r2SCAN predicts that Ca2HfNbAs4 (P2/m) has a G-modulus of 54.4 GPa, a tensile modulus of 134 GPa, a Poisson's ratio of 0.23, a mass density of 6.16 g/cm³, an incompressibility K of 83.4 GPa and an AU of 0.87.

r2SCAN predicts that tetragonal HfTi2Zn3 intermetallic (P4/mmm) has a ΔHf of -0.2 eV/atom.

r2SCAN predicts that rhombohedral Ca4Zn3Ga intermetallic (R-3m) has a mean atoms-in-molecules (AIM) basin volume for Ca of 15.3 Å^3, a mean atoms-in-molecules (AIM) basin volume for Zn of 32.5 Å^3 and a mean atoms-in-molecules (AIM) basin volume for Ga of 36.3 Å^3.

r2SCAN+rVV10 predicts that orthorhombic Ba2CaBi2 intermetallic (Ibam) has a formation energy relative to the convex hull of 28 meV/atom, a cohesion energy of 3.48 eV/atom, a mass density of 5.62 g/cm³ and an E_form (SOC) of -1.110 eV/atom.

r2SCAN predicts that orthorhombic CaPdIn3 intermetallic (Pnma) has a mean atoms-in-molecules (AIM) charge on Ca of 1.38 e, a mean atoms-in-molecules (AIM) charge on Pd of -1.04 e and a mean atoms-in-molecules (AIM) charge on In of -0.11 e.

r2SCAN+rVV10 predicts that AcH2At (P-3m1) has an effective mass of holes in the a–b plane of 0.97 m0 and an effective mass of holes in the c direction of 3.3 m0.

r2SCAN predicts that Y12Ni6Bi (Im-3) has a density of electronic states at εF of 0.87 per eV per atom.

r2SCAN predicts that rhombohedral AgTi2(AsO4)3 (R-3c) has a number of electrons in occupied 4d states per Ag atom of 9.9, a DOS-weighted average of E − E_VBM over occupied Ag 4d states of -0.91 eV, a number of electrons in occupied 3d states per Ti atom of 1.9, a DOS-weighted average of E − E_VBM over occupied Ti 3d states of -4.53 eV, a number of electrons in occupied 4s states per As atom of 0.5 and a DOS-weighted average of E − E_VBM over occupied As 4s states of -9.58 eV.

r2SCAN gives orthorhombic vanadium carbide (V3C) (Cmcm) a position of the reflectivity dip of 400 nm and a R_min at the reflectivity dip of 52 %.

r2SCAN predicts that orthorhombic CaIrZn4 intermetallic (Pmma) has a number of electrons in occupied 5d states per Ir atom of 8.7, a band center ε_5d − EF of occupied Ir states of -2.63 eV, a number of electrons in occupied 3d states per Zn atom of 10 and a band center ε_3d − EF of occupied Zn states of -7.29 eV.

r2SCAN gives tetragonal Sr4Pd4Al intermetallic (P42/n) a density of electronic states at εF of 0.51 per eV per atom.

r2SCAN gives ZrFe4B4 (P42/nmc) a mean atoms-in-molecules (AIM) charge on Zr of 1.86 e, a mean atoms-in-molecules (AIM) charge on Fe of 0.10 e and a mean atoms-in-molecules (AIM) charge on B of -0.56 e.